formula  system  functional  remark  result
Si–O bond cleavage in SiF3-OSi(OH)F2 (a cluster model of SiO2) by HF together with H3O⁺ in aqueous solution  extra explicit H2O: 3, etchant: 1 mol/L, preassociated, mechanism: associative  ωB97M-V/SMD//B3LYP-D4  this method missed its lab check  Gibbs free energy barrier at 25 °C (largest rise from the reactants or any preceding minimum) 40.4 kJ mol⁻¹; log10(k_Eyring/s⁻¹) per bond at 25 °C with 1 mol/L pre-associated etchant 5.7
Si–O bond cleavage in Si(OH)3-OGe(OH)3, a cluster model of oxidized SiGe, via acidic hydrolysis with H3O⁺ in aqueous solution  extra explicit waters: 3, etchant: 1 M, mechanism: associative  LC-ωPBE-D3(BJ)/SMD//B3LYP-D4  this method missed its lab check; probably too high, as the hydronium must stay beside the bond  Gibbs free energy barrier at 25 °C (largest rise from the reactants or any preceding minimum) 88.0 kJ mol⁻¹; decadic logarithm of the Eyring–Polanyi rate per bond in s⁻¹ at 25 °C with etchant at 1 mol dm⁻³ -2.6
aqueous reaction between the HF2⁻ anion and SiH(SiH3)2-H (a cluster analogue of silicon) that breaks the Si–H bond  no further explicit waters, etchant at 1 mol/L, associative path  PBE0-D3(BJ)/SMD//B3LYP-D4  this method missed its lab check; with so few waters the separated reactants lie too high, so the etchant seems too reactive  Gibbs free energy barrier at 25 °C (largest rise from the reactants or any preceding minimum) 83.4 kJ mol⁻¹; decadic logarithm of the Eyring–Polanyi rate per bond in s⁻¹ at 25 °C with etchant at 1 mol dm⁻³ -1.8
the aqueous cleavage of the Sc-O bond of Sc(OH)F(H2O)-OSc(OH)2(H2O) (a cluster model of Sc2O3) by acid hydrolysis with H3O⁺  3 further explicit waters, etchant at 1 mol/L, hydrolysis  r2SCAN-D4/SMD//B3LYP-D4  this method missed its lab check; the metal has fewer neighbors than in many solids, so may react far more easily than its film; the metal may hold too few waters; ωB97M-V's barriers on metals are below measured ones; forms with a further bridge, which can be much lower, were left out  Gibbs free energy barrier at 25 °C (largest rise from the reactants or any preceding minimum) 51.9 kJ mol⁻¹; decadic logarithm of the Eyring–Polanyi rate per bond in s⁻¹ at 25 °C with etchant at 1 mol dm⁻³ 3.7
aqueous-phase hydrolysis of the Si-O linkage by water in the Si(OH)3-OSiF3 cluster representing SiO2  microsolvated by 3 additional waters, in pure water, associative channel, not the lowest located  PBE0-D3(BJ)/SMD//B3LYP-D4  this method missed its lab check  Gibbs free energy barrier at 25 °C (largest rise from the reactants or any preceding minimum) 81.9 kJ mol⁻¹
breaking of the Ti-O bond in a cluster model of TiO2, TiF3-OTi(OH)3, on reaction with HF in the aqueous phase  3 additional explicit H₂O, etchant at 1 mol L⁻¹, path starting with binding of the new group at the metal center  PBE0-D3(BJ)/SMD//B3LYP-D4  this method missed its lab check; rough, as its top isn't a saddle; the metal has fewer neighbors than in many solids, so may react far more easily than its film; the metal may hold too few waters; ωB97M-V's barriers on metals are below measured ones; forms with a further bridge, which can be much lower, were left out  Gibbs free energy barrier at 25 °C (largest rise from the reactants or any preceding minimum) 47.5 kJ mol⁻¹; decadic logarithm of the Eyring–Polanyi rate per bond in s⁻¹ at 25 °C with etchant at 1 mol dm⁻³ 4.5
F⁻-mediated splitting of SiF3-OSiH3 (SiO2 model cluster) at its Si–O bond under aqueous conditions  extra explicit waters: 3, etchant: 1 M, mechanism: associative  DLPNO-CCSD(T)/CBS//B3LYP-D4 plus ωB97M-V/SMD solvation  this method missed its lab check; rough, as its top isn't a saddle  Gibbs free energy barrier at 25 °C (largest rise from the reactants or any preceding minimum) 56.2 kJ mol⁻¹; decadic logarithm of the Eyring–Polanyi rate per bond in s⁻¹ at 25 °C with etchant at 1 mol dm⁻³ 3.0
Ge-H cleavage in GeH(GeH3)F-H by F⁻ (Ge cluster model, aqueous)  extra explicit waters: 3, etchant: 1 M, mechanism: associative  ωB97M-V/SMD//B3LYP-D4  this method missed its lab check; a lower path may exist; ωB97M-V's barriers for Ge and SiGe are far above those from measured etch rates  Gibbs free energy barrier at 25 °C (largest rise from the reactants or any preceding minimum) 163.2 kJ mol⁻¹; decadic logarithm of the Eyring–Polanyi rate per bond in s⁻¹ at 25 °C with etchant at 1 mol dm⁻³ -15.8; log_10 of the second-order transition-state theory rate constant per bond in M⁻¹ s⁻¹ (25 °C, dilute limit) -15.8
aqueous cleavage of the P-O bond of [PH(O)2-OPH(O)2]²⁻ by water  associative mechanism, in pure water, 3 extra water molecules treated explicitly  DLPNO-CCSD(T)/CBS//B3LYP-D4 plus ωB97M-V/SMD solvation  this method missed its lab check; continuum solvation is poor at so high a charge  Gibbs free energy barrier at 25 °C (largest rise from the reactants or any preceding minimum) 134.4 kJ mol⁻¹; log10 of the per-bond transition state theory rate in s⁻¹ at 25 °C in pure H2O -10.7
H3PO4-assisted hydrolysis of the Si–Ge bond in the SiGe cluster model SiH2(GeH3)-GeH3 in aqueous solution  3 additional explicit water molecules, 1 M etchant, direct pathway without adduct formation  ωB97M-V/SMD//B3LYP-D4  this method missed its lab check; ωB97M-V's barriers for Ge and SiGe are far above those from measured etch rates  Gibbs free energy barrier at 25 °C (largest rise from the reactants or any preceding minimum) 133.2 kJ mol⁻¹; decadic logarithm of the Eyring–Polanyi rate per bond in s⁻¹ at 25 °C with etchant at 1 mol dm⁻³ -10.5; log_10 of the second-order transition-state theory rate constant per bond in M⁻¹ s⁻¹ (25 °C, dilute limit) -10.5
the aqueous cleavage of the Si-N bond of Si(OH)3-N(SiH3)2 (a cluster model of silicon nitride) by water (helped by HF)  3 further explicit waters, etchant at 1 mol/L, associative path  LC-ωPBE-D3(BJ)/SMD//B3LYP-D4  this method missed its lab check; ωB97M-V's Si-N barriers are far below those from measured etch rates  Gibbs free energy barrier at 25 °C (largest rise from the reactants or any preceding minimum) 84.6 kJ mol⁻¹; decadic logarithm of the Eyring–Polanyi rate per bond in s⁻¹ at 25 °C with etchant at 1 mol dm⁻³ -2.0
hydrolysis of the Si–C bond in Si(OH)3-C(SiH3)3 (a cluster model of SiC or SiCO) by water in aqueous solution  direct reaction in pure water with 3 more waters included explicitly, no intermediate adduct  PBE0-D3(BJ)/SMD//B3LYP-D4  this method missed its lab check  Gibbs free energy barrier at 25 °C (largest rise from the reactants or any preceding minimum) 117.8 kJ mol⁻¹; log10 of the per-bond transition state theory rate in s⁻¹ at 25 °C in pure H2O -7.8
aqueous cleavage of the B-N bond of B(OH)2-NHB(NH2)2 (a cluster model of boron nitride) by F⁻  extra explicit waters: 3, etchant: 1 M, mechanism: associative  LC-ωPBE-D3(BJ)/SMD//B3LYP-D4  this method missed its lab check  Gibbs free energy barrier at 25 °C (largest rise from the reactants or any preceding minimum) 81.2 kJ mol⁻¹; decadic logarithm of the Eyring–Polanyi rate per bond in s⁻¹ at 25 °C with etchant at 1 mol dm⁻³ -1.4
F⁻-mediated splitting of SiH(GeH3)2-GeH3 (SiGe model cluster) at its Si–Ge bond under aqueous conditions  3 additional explicit waters, etchant concentration 1 mol/L, associative mechanism, alternative to the lowest-energy path located  r2SCAN-D4/SMD//B3LYP-D4  this method missed its lab check; rough, as a constrained structure stands in for a saddle; ωB97M-V's barriers for Ge and SiGe are far above those from measured etch rates  Gibbs free energy barrier at 25 °C (largest rise from the reactants or any preceding minimum) 93.0 kJ mol⁻¹
silicon nitride wet-etch step in which aqueous HF with acetic acid breaks the Si-N bond of the model cluster Si(OH)3-NH2  extra explicit H2O: 3, etchant: 1 mol/L, preassociated, mechanism: associative  PBE0-D3(BJ)/SMD//B3LYP-D4  this method missed its lab check; ωB97M-V's Si-N barriers are far below those from measured etch rates  Gibbs free energy barrier at 25 °C (largest rise from the reactants or any preceding minimum) 17.6 kJ mol⁻¹; log10(k_Eyring/s⁻¹) per bond at 25 °C with 1 mol/L pre-associated etchant 9.7
cleavage of the Si–C bond in Si(OH)3-CH2Si(OH)3 (model cluster for SiC or SiCO) by aqueous OH⁻  extra explicit waters: 3, etchant: 1 M, mechanism: associative  r2SCAN-D4/SMD//B3LYP-D4  this method missed its lab check  Gibbs free energy barrier at 25 °C (largest rise from the reactants or any preceding minimum) 104.7 kJ mol⁻¹; decadic logarithm of the Eyring–Polanyi rate per bond in s⁻¹ at 25 °C with etchant at 1 mol dm⁻³ -5.6